gas-phase ion-pair formation e⁻ + OMCTS → C8H23O4Si4⁺ (SMILES [CH2][Si]1(C)O[Si](C)(C)O[Si](C)(C)O[Si](C)(C)O1) (rearranged) + H⁻ + e⁻, parent molecule: octamethylcyclotetrasiloxane; r2SCAN-D4//ωB97X-D3(BJ) (remark: not checked against measurements); thermochemical threshold energy at 0 K 8.90 eV
gas-phase ion-pair formation e⁻ + BCl2(dmp) → BCl2⁻ + dmp⁺ (rearranged) + e⁻, dmp: 3-dimethylaminopropyl; B2GP-PLYP-D3(BJ)//ωB97X-D3(BJ) (remark: not checked against measurements); thermochemical threshold energy at 0 K 9.03 eV
gas-phase ion-pair formation e⁻ + ZnEt(OMe) → ZnEt⁺ + OCH3⁻ + e⁻; PBE0-D3(BJ)//ωB97X-D3(BJ) (remark: not checked against measurements); thermochemical threshold energy at 0 K 9.04 eV
ionizing electron collision that splits a free SbCl molecule to give Cl + Sb⁺ + 2e; CCSD(T)//ωB97X-D3(BJ) (remark: not checked against measurements; an atom's spin-orbit lowering may be too small); thermochemical threshold energy at 0 K 11.69 eV
O⁺ + CF$_{3}$O⁻ ion-pair channel of gas-phase CF$_{3}$OO under electron impact, parent molecule: trifluoromethylperoxyl radical; B2GP-PLYP-D3(BJ)//ωB97X-D3(BJ) (remark: not checked against measurements); thermochemical threshold energy at 0 K 11.58 eV
gas-phase dissociative electron attachment e⁻ + GeMe3(SiH3) → GeMe2(SiH3)⁻ + CH3; r2SCAN-D4//ωB97X-D3(BJ) (remark: not checked against measurements); thermochemical threshold energy at 0 K 1.46 eV
dissociative attachment process e + RuF6 → F + RuF5⁻ in the gas phase; PBE0-D3(BJ)//ωB97X-D3(BJ) (remark: not checked against measurements; a ground state's spin is unsure); thermochemical threshold energy at 0 K -2.86 eV
neutral loss of NCO on electron ionization of gaseous Hf(NCO)$_{4}$ (products: Hf(NCO)$_{3}$⁺ + NCO + 2 e⁻); r2SCAN-D4//ωB97X-D3(BJ) (remark: not checked against measurements); thermochemical threshold energy at 0 K 12.63 eV
gas-phase ion-pair formation e⁻ + TaCl3(OtBu) → TaCl3⁻ + OtBu⁺ (rearranged) + e⁻; B2GP-PLYP-D3(BJ)//ωB97X-D3(BJ) (remark: not checked against measurements; a ground state's spin is unsure); thermochemical threshold energy at 0 K 9.46 eV
the gas-phase dissociative electron attachment e⁻ + GaH(OH)2 → GaH(OH) + OH⁻; PBE0-D3(BJ)//ωB97X-D3(BJ) (remark: not checked against measurements); thermochemical threshold energy at 0 K 2.73 eV
ionizing collision of an electron with a free CBr$_{2}$ molecule producing CBr + Br⁺ + 2e; CCSD(T)//ωB97X-D3(BJ); thermochemical threshold energy at 0 K 14.32 eV
gas-phase ion-pair formation e⁻ + CuCp(PMe3) → Cu(PMe3)⁺ + Cp⁻ + e⁻; ωB97M-V//ωB97X-D3(BJ) (remark: not checked against measurements); thermochemical threshold energy at 0 K 6.96 eV
WCl$_{4}$(SH)⁻ formation by electron attachment to gas-phase WCl$_{5}$(SH) with loss of a neutral chlorine atom; PBE0-D3(BJ)//ωB97X-D3(BJ) (remark: not checked against measurements); thermochemical threshold energy at 0 K -1.28 eV
the gas-phase dissociative electron attachment e⁻ + W(CO)3(NH3) → W(CO)3⁻ + NH3; r2SCAN-D4//ωB97X-D3(BJ) (remark: not checked against measurements); thermochemical threshold energy at 0 K -0.28 eV
the gas-phase dissociative ionization e⁻ + Ru(allyl)Br(CO)3 → Ru(allyl)(CO)3⁺ + Br + 2 e⁻; PBE0-D3(BJ)//ωB97X-D3(BJ) (remark: not checked against measurements); thermochemical threshold energy at 0 K 9.75 eV
the gas-phase dissociative ionization e⁻ + SiOI2 → SiI2 + O⁺ + 2 e⁻; B2GP-PLYP-D3(BJ)//ωB97X-D3(BJ) (remark: not checked against measurements); thermochemical threshold energy at 0 K 19.16 eV
gas-phase dissociative electron attachment e⁻ + CH2FCH=CH2 → C2H3⁻ + CH2F, parent molecule: 3-fluoropropene; PBE0-D3(BJ)//ωB97X-D3(BJ) (remark: not checked against measurements); thermochemical threshold energy at 0 K 3.70 eV
electron-impact ion-pair formation from gas-phase AlHCl giving AlH⁺ and Cl⁻; PBE0-D3(BJ)//ωB97X-D3(BJ) (remark: not checked against measurements); thermochemical threshold energy at 0 K 8.38 eV
gas-phase electron-impact dissociative ionization e + BFCl → BF⁺ + Cl + 2e; PBE0-D3(BJ)//ωB97X-D3(BJ) (remark: not checked against measurements); thermochemical threshold energy at 0 K 14.00 eV
ionizing collision of an electron with a free SF$_{4}$ molecule producing SF$_{3}$ + F⁺ + 2e; PBE0-D3(BJ)//ωB97X-D3(BJ) (remark: not checked against measurements); thermochemical threshold energy at 0 K 21.31 eV
gas-phase dissociative ionization e⁻ + Zr(NMe2)(OH) → Zr(OH) + NMe2⁺ + 2 e⁻; B2GP-PLYP-D3(BJ)//ωB97X-D3(BJ) (remark: not checked against measurements; a ground state's spin is unsure; spin-contaminated; the ion is taken intact, though it has a lower isomer); thermochemical threshold energy at 0 K 12.63 eV
electron-impact ion-pair formation from gas-phase SnF$_{3}$(NH$_{2}$) giving SnF$_{2}$(NH$_{2}$)⁺ and F⁻; PBE0-D3(BJ)//ωB97X-D3(BJ) (remark: not checked against measurements; a structure keeps a stray imaginary mode); thermochemical threshold energy at 0 K 10.07 eV
the gas-phase dissociative electron attachment e⁻ + InMeI2 → InMeI + I⁻; ωB97M-V//ωB97X-D3(BJ) (remark: not checked against measurements); thermochemical threshold energy at 0 K -0.14 eV
AsO$_{2}$⁻ formation by electron attachment to gas-phase AsO$_{2}$H with loss of a neutral hydrogen atom; B2GP-PLYP-D3(BJ)//ωB97X-D3(BJ) (remark: not checked against measurements); thermochemical threshold energy at 0 K -1.12 eV
gas-phase ion-pair formation e⁻ + Zr(NMe2)2(OH) → Zr(NMe2)(OH)⁺ + NMe2⁻ + e⁻; r2SCAN-D4//ωB97X-D3(BJ) (remark: not checked against measurements); thermochemical threshold energy at 0 K 8.99 eV
the gas-phase dissociative ionization e⁻ + SOF3 → SOF2 + F⁺ + 2 e⁻; CCSD(T)//ωB97X-D3(BJ) (remark: not checked against measurements); thermochemical threshold energy at 0 K 18.16 eV
dissociative electron ionisation of an isolated AsI molecule (products: As, I⁺, 2 e⁻); B2GP-PLYP-D3(BJ)//ωB97X-D3(BJ) (remark: not checked against measurements); thermochemical threshold energy at 0 K 12.33 eV
gas-phase electron-impact dissociative ionization e + OsOCl$_{4}$ → OsCl$_{4}$⁺ + O + 2e; ωB97M-V//ωB97X-D3(BJ) (remark: not checked against measurements); thermochemical threshold energy at 0 K 13.59 eV
the gas-phase dissociative ionization e⁻ + VO(NH2)2 → VO(NH2) + NH2⁺ + 2 e⁻; r2SCAN-D4//ωB97X-D3(BJ) (remark: not checked against measurements); thermochemical threshold energy at 0 K 15.37 eV
the gas-phase dissociative ionization e⁻ + Si(SH)4 → Si(SH)3 + SH⁺ + 2 e⁻; ωB97M-V//ωB97X-D3(BJ) (remark: not checked against measurements); thermochemical threshold energy at 0 K 14.13 eV
the gas-phase dissociative ionization e⁻ + SnCl3(NC4H8) → SnCl2(NC4H8)⁺ + Cl + 2 e⁻, ligand: pyrrolidino; PBE0-D3(BJ)//ωB97X-D3(BJ) (remark: not checked against measurements); thermochemical threshold energy at 0 K 11.06 eV
gas-phase dissociative electron attachment e⁻ + Si(nPr)(OMe)2 → Si(nPr)(OMe)⁻ + OCH3; CCSD(T)//ωB97X-D3(BJ) (remark: not checked against measurements); thermochemical threshold energy at 0 K 3.21 eV